| crystal | space group | case | method | remark | result |
|---|---|---|---|---|---|
| (0001) face of ruthenium with 25% of its hcp hollows filled by oxygen in a 2×2 superstructure | - | surface O atom (bonded to Ru, and to W of the adsorbate; 0.9 Å above the adsorbate-free surface's top heavy atom) beside the adsorbed product of the step WF6 → WF5* + F*, adsorption density 0.99 nm⁻² | RPBE ΔSCF on r2SCAN+rVV10 geometries | its lab check passed, but had no case like this; the product may have lower forms | O 1s binding energy (referenced to the Fermi level, calibrated to one measured line) 530.73 eV |
| hafnium silicate | I4_1/amd, No. 141 | aluminum–aluminum defect pair (Al_Si–Al_Si), charge -1, spin 1/2, about Cs symmetry, nucleus: Si with 4 O at 1.62 to 1.63 Å, 3.95 Å from the atom with the most spin | DD-PBE0 on HSE06 geometries | this charge is never the stable one | Voronoi spin population of the atom 0.000 electrons |
| Al2SbAs | P-4m2, No. 115 | rhodium at the aluminum position (Rh_Al), alloy with ordered site occupancies | DFT-HSE06 | - | shortest Rh–As separation, defect charge +1 2.41 Å; off-centre displacement of the Rh atom at charge +1 0.25 Å; shortest Rh–As separation, defect charge 0 2.40 Å; off-centre displacement of the Rh atom at charge 0 0.36 Å; shortest Rh–As separation, defect charge -1 2.45 Å; off-centre displacement of the Rh atom at charge -1 0.27 Å |
| surface step SiH2I2* → SiH2I* + I* on the Ni termination of δ-Ni2Si(100) (cell axes b < a < c) covered beforehand with 5.7 CO per nm² | - | A = 1.05 nm² | rev-vdW-DF2 | the layer rearranges into a higher form than its reference, and a lower one may exist | silicon-iodine distance in the activated complex (bond being broken) 3.51 Å; imaginary frequency of the transition state (magnitude, rigid slab) 124 1/cm; q_Bader(ads) at the TS -0.18 e; zero-point energy contribution to the forward activation barrier 0.00 eV |
| amorphous phase of In-Ga-Zn-O with 5:1:6 cation stoichiometry | - | In atom (neighbours O at 2.02, 2.05, 2.06, 2.22 and 2.30 Å; nearest metal Zn at 2.84 Å; 3.43 Å from the defect) at an O vacancy (charge +2; the missing O was bonded to 2 In and 2 Zn; nearest metals In at 2.2 Å, Zn at 2.5 Å, Zn at 2.5 Å, Zn at 2.9 Å and Zn at 3.2 Å) | DFT-r2SCAN | not checked against measurements; a learned potential made the glass; includes a lasting rearrangement of the glass; without the cell's charged background, about 0.2 eV higher per unit of positive charge; with the core hole its sign may differ | initial-state In 1s core-level binding energy shift relative to the In average in the defect-free film 0.23 eV; In 1s binding energy shift without final-state effects, relative to the same atom in the absence of the defect 0.54 eV |
| gaseous Fe(CO)3(NH3) | - | name: amminetricarbonyliron | CCSD(T)//ωB97X-D3(BJ) | not checked against measurements; a large triples correction; spin-contaminated; a ground state's spin is unsure | adiabatic ionization energy (AIE) 6.67 eV |
| amorphous phase of In-Ga-Zn-O with 2:1:3 cation stoichiometry | - | O atom (bonded to 1 In, 2 Ga and 1 Zn; 2.96 Å from the defect) at an O vacancy holding one H (charge -1; as H on metal; the missing O was bonded to 3 In; nearest metals In at 2.1 Å, In at 2.6 Å, In at 2.6 Å, Ga at 2.6 Å and Ga at 3.1 Å) | DFT-r2SCAN | such values missed their lab check; a learned potential made the glass; the structure isn't a minimum in HSE06; it may ionize in a larger cell; metals trap two of the electrons, and in HSE06 such forms are almost never as stable as charge +1 | C_Q (e²qQ/h) of ¹⁷O -2.29 MHz; quadrupolar asymmetry parameter η_Q 0.32 |
| diffusion of the pair of substitutional S and a vacancy on Si sites along the (101) twin boundary in MnP-type NiSi | - | - | DFT-PBEsol | not checked against measurements | segregation energy relative to the same defect in bulk NiSi (negative = favourable) -0.11 eV |